{"formula": "reaction Co(Me-amd)2* → Co(CH3NC(CH2)NCH3)(Me-amd)* + H* on Si-terminated CoSi2(111) precovered with 8.1 H per nm²", "case": "1.49 nm² cell, Me-amd: N,N'-dimethylacetamidinate", "xc": "harmonic transition-state theory on optB88-vdW//rev-vdW-DF2", "remark": "the same calculation in rev-vdW-DF2 missed its lab check on clean surfaces' barriers; it may split as it lands; the layer has a lower arrangement that the search missed; may be too fast, as any rise to the separated fragments isn't counted", "log10 of the forward rate constant in s⁻¹ (200 °C)": -1.8, "log10 of the forward rate constant in s⁻¹ (300 °C)": 0.6, "log10 of the forward rate constant in s⁻¹ (400 °C)": 2.2}
{"formula": "2H-tungsten(IV) selenide", "case": "pair made of an O substitutional on Se and an O substitutional on Se, 2H polytype, at the measured lattice, charge 0, D3h symmetry, local vibrational mode: the 4th highest of 4, shared by the defect's O and O, 2-fold degenerate", "xc": "r2SCAN", "isotope shift of the harmonic wavenumber (¹⁸O in place of ¹⁶O at both of the defect's O) [cm-1]": -25.9}
{"formula": "bare TiN(100)", "case": "Cl atom (bonded to Ti of the surface) of reacted PCl3 (split into Cl2P (on Ti) and Cl (on Ti)), coverage 0.86 per nm²", "xc": "r2SCAN on r2SCAN+rVV10 geometries", "remark": "other products may be lower", "Bader charge of Cl (ground state) [e]": -0.68, "Bader charge of Cl (with the core hole, counting its charge) [e]": -0.01, "adsorbate's gain of Bader electrons with the core hole (which overstates the charge transfer)": 0.45}
{"formula": "reaction Cu(dmap)2* → Cu(CH3N(CH3)CH2CH(CH2)O)(dmap)* + H* on Al-terminated θ-CuAl2(001) precovered with 2.7 CH3CH(CH2)CH3 per nm²", "case": "1.83 nm² cell, dmap: 1-dimethylamino-2-propoxide", "xc": "r2SCAN+rVV10//rev-vdW-DF2", "remark": "the same calculation in rev-vdW-DF2 missed its lab check on clean surfaces' barriers; the surface itself rearranges; the layer rearranges into a higher form than its reference, and a lower one may exist; the search may have missed a lower arrangement of the layer; any barrier to entering the layer is left out", "energy of the transition state relative to the gas-phase reactant [eV]": -2.66}
{"formula": "amorphous In-Ga-Zn oxide (In:Ga:Zn = 3:2:1)", "case": "O atom (of a hydroxyl; neighbours Ga at 1.90 Å (which has 4 O), Zn at 2.00 Å (5 O); H at 1.000 Å; 1.0 Å from the defect) at interstitial H (charge +1; as a hydroxyl; nearest metals Ga at 2.2 Å, Ga at 2.4 Å, Zn at 2.5 Å, In at 3.0 Å and In at 3.0 Å), 1 eV broadening, energy scale calibrated to ZnO's measured peak", "xc": "r2SCAN with a full core hole", "remark": "not checked against measurements; a learned potential made the glass", "peak cross-section of the O K-edge absorption (the only peak) [Mb]": 1.83}
{"formula": "the gas-phase ligand exchange TaH2I3 + SiH4 → TaH3I2 + SiH3I", "xc": "r2SCAN-D4//ωB97X-D3(BJ)", "remark": "not checked against measurements; the saddle lies below the separated products", "activation enthalpy at 298 K (from separated reactants, singlet path) [kJ/mol]": 81.9}
{"formula": "TiF4* + H* -> TiF3* + HF* on Si/Ti-terminated C54 TiSi2 (131) (lattice parameters a < b < c)", "xc": "optB88-vdW//rev-vdW-DF2", "remark": "this method puts whole depositions too far uphill", "reaction energy (each species adsorbed separately) [eV]": 0.64}
{"formula": "monoclinic cobalt monogermanide", "xc": "PBEsol", "remark": "not checked against measurements", "squared Drude plasma energy (xx, along a) [eV²]": 6.37, "squared Drude plasma energy (yy, along b) [eV²]": 40.9, "squared Drude plasma energy (zz) [eV²]": 9.03}
{"formula": "amorphous indium gallium zinc oxide with an atomic ratio of In:Ga:Zn = 10:1:1", "case": "In atom (bonded to 5 O; 2.61 Å from the defect) at interstitial H (charge -1; as a hydroxyl; nearest metals In at 2.6 Å, In at 2.6 Å, In at 2.7 Å, In at 2.8 Å and In at 3.1 Å)", "xc": "LAK on r2SCAN geometries", "remark": "such values missed their lab check, which had only other elements; a learned potential made the glass; it may ionize in a larger cell; metals trap two of the electrons, and in HSE06 such forms are almost never as stable as charge +1", "quadrupole coupling C_Q of ¹¹⁵In [MHz]": -194}
{"formula": "monoclinic InGaZnO4 (indium gallium zinc oxide)", "sg": "P2/m", "case": "pair made of a W substitutional on In and a Zn-on-Ga antisite defect, charge 0, S = 1, In site, O coordination number 6, mean O distance 2.19 Å, approx. Cs symmetry, Ga and Zn row-ordered", "xc": "DD-PBE0 on HSE06 geometries", "remark": "sensitive to the k-mesh", "net spin on all the Ga atoms [electrons]": 0.00, "net spin on all the In atoms [electrons]": 0.07, "net spin on all the O atoms [electrons]": 0.39, "net spin on all the W atoms [electrons]": 1.52, "net spin on all the Zn atoms [electrons]": 0.01}
{"formula": "rhombohedral lanthanum aluminum oxide", "sg": "R-3c", "case": "pair made of a Hf substitutional on Al and a N substitutional on O, most stable geometry for each charge state", "xc": "DD-r2SCAN", "remark": "not checked against measurements", "transition level above valence band (+2/0) [eV]": 1.77}
{"formula": "AlH(CH3) adsorbed on Ti-precovered (17.9 nm⁻²) Al-terminated Al3Ti(110)", "case": "1.4 nm² surface supercell", "xc": "rev-vdW-DF2", "remark": "this method missed its lab check on clean surfaces; the program warned about an electronic state", "formation energy (against Al(s) and CH4(g)) [eV]": -2.30, "change in adsorption energy from the clean surface (positive if weaker) [eV]": -2.13}
{"formula": "the reaction 1/2 [NiCl2]2(g) + 6 SiH3Cl(g) → NiSi2(s) + 4 SiH2Cl2(g) + 5 H2(g)", "xc": "RPBE//rev-vdW-DF2", "remark": "this method missed its lab check, putting depositions too far uphill", "electronic reaction energy [eV]": -3.19, "reaction free energy with each gas at 1 bar (200 °C) [eV]": -4.22, "reaction free energy with each gas at 1 bar (300 °C) [eV]": -4.41, "reaction free energy with each gas at 1 bar (400 °C) [eV]": -4.60}
{"formula": "the aqueous oxidation of the Ge-H bond of Ge(SiH3)3-H (a cluster model of SiGe) by H2O2 with F⁻", "case": "3 further explicit waters, etchant at 1 mol/L, its parts already together, one-step oxidation", "xc": "LC-ωPBE-D3(BJ)/SMD//B3LYP-D4", "remark": "this method missed its lab check; the change with temperature is unreliable; B3LYP-D4 and ωB97M-V disagree, so the saddle may be misplaced; ωB97M-V's barriers for Ge and SiGe are far above those from measured etch rates", "log10 of the Eyring rate per bond in s⁻¹ (80 °C, 1 mol/L of preassociated etchant)": -15.2}
{"formula": "isolated Sb adatom on Zr(0001)", "xc": "transition-state theory on RPBE with PBEsol's prefactor", "remark": "the same calculation in r2SCAN+rVV10 missed its lab check on barriers; the program warned about an electronic state; the slab's magnetism may be an artefact; only a scale, as the barrier is under 3 kT", "rate per path of hopping in the easiest direction (25 °C) [s⁻¹]": 1.4e+11, "rate per path of hopping in the easiest direction (100 °C) [s⁻¹]": 2.6e+11, "rate per path of hopping in the easiest direction (250 °C) [s⁻¹]": 5e+11, "rate per path of hopping in the easiest direction (400 °C) [s⁻¹]": 7.1e+11}
{"formula": "gas-phase abstraction Pt(CH3)2(cod) + O → Pt(CH2)(CH3)(cod) + OH", "case": "cod: 1,5-cyclooctadiene", "xc": "ωB97M-V//ωB97X-D3(BJ)", "remark": "this method missed its lab check on activation energies", "activation enthalpy at 298 K (from separated reactants, triplet path) [kJ/mol]": -5.2}
{"formula": "w-aluminium nitride", "case": "pair made of a B substitutional on Al and a Li substitutional on Al, charge 0, spin 1, about C1 symmetry, nucleus: Al with 4 N at 1.87 to 1.96 Å, 1.96 Å from the atom with the most spin", "xc": "HSE06", "remark": "the isotropic part lacks core polarization", "principal ²⁷Al hyperfine value (smallest in size) [MHz]": -11.6, "principal ²⁷Al hyperfine value (middle in size) [MHz]": -12.7, "principal ²⁷Al hyperfine value (largest in size) [MHz]": -13.0}
{"formula": "In-Ga-O in the amorphous phase (In:Ga at. ratio 2:1)", "case": "O atom (bonded to 2 In and 2 Ga; 3.94 Å from the defect) at interstitial H (charge -1; as H on metal; nearest metals In at 1.7 Å, Ga at 2.6 Å, In at 2.8 Å, In at 3.0 Å and In at 3.4 Å)", "xc": "r2SCAN", "remark": "not checked against measurements; a learned potential made the glass; usually not the lowest form at this charge; includes a lasting rearrangement of the glass; without the cell's charged background, about 0.2 eV higher per unit of positive charge; with the core hole its sign may differ", "initial-state O 1s binding-energy shift (relative to its element's mean in the defect-free film) [eV]": 0.05, "initial-state O 1s binding-energy shift (relative to the same atom without the defect) [eV]": 0.06}
{"formula": "In-Ga-O in the amorphous phase (In:Ga at. ratio 3:1)", "case": "O atom (bonded to 3 In; 3.47 Å from the defect) at interstitial H (charge -1; as H on metal; nearest metals In at 1.8 Å, In at 2.3 Å, Ga at 2.4 Å, Ga at 2.6 Å and Ga at 2.9 Å)", "xc": "LAK on r2SCAN geometries", "remark": "such values missed their lab check; a learned potential made the glass; it may ionize in a larger cell; usually not the lowest form at this charge", "quadrupole coupling C_Q of ¹⁷O [MHz]": 3.64}
{"formula": "gaseous Si(GeH3)Cl3", "case": "name: trichloro(germyl)silane", "xc": "binary-encounter-Bethe (BEB) theory on G0W0 levels//ωB97X-D3(BJ)", "remark": "not checked against measurements", "electron-impact ionization rate coefficient (Maxwellian electrons, kT = 2 eV) [m³/s]": 3.1e-16, "electron-impact ionization rate coefficient (Maxwellian electrons, kT = 3 eV) [m³/s]": 3.1e-15, "electron-impact ionization rate coefficient (Maxwellian electrons, kT = 5 eV) [m³/s]": 2.3e-14, "electron-impact ionization rate coefficient (Maxwellian electrons, kT = 10 eV) [m³/s]": 1.3e-13}
{"formula": "layered hexagonal GaN co-doped with 8.33 cat% Zn and 8.33 cat% Zr, held flat", "case": "Ga40Zn4Zr4N48 SQS supercell, one configuration, coherent with wurtzite (0001) at 0% biaxial strain", "xc": "r2SCAN+rVV10", "volume per cation site [Å³]": 22.58, "c/a ratio": 1.557, "mean in-plane stress (positive if tensile) [GPa]": -17.2}
{"formula": "alpha-quartz silicon(IV) oxide", "sg": "P3221", "case": "pair made of a Ga substitutional on Si and a Li interstitial, charge 0, atom: Ga with 4 O at 1.78 to 1.86 Å, part of the defect", "xc": "PBEsol ΔSCF on r2SCAN geometries", "remark": "such values missed their lab check, which had only other elements", "core-level Ga 2p binding-energy shift (relative to Ga on Si's site at charge -1) [eV]": 1.33}
{"formula": "HfZrO4 (hafnium zirconate)", "sg": "P21", "case": "Zn substitutional on Hf, atomically ordered alloy", "xc": "DD-RSH-CAM", "displacement of the Zn atom from the lattice site (charge +2) [Å]": 0.49}
{"formula": "SiH3(NMe2) adsorbed on bare zinc-blende ZnS(110)", "case": "coverage 0.82 per nm², intact", "xc": "RPBE-D3//r2SCAN+rVV10", "remark": "the same calculation in r2SCAN+rVV10 missed its lab check", "adsorption energy (negative if bound) [eV]": -0.90}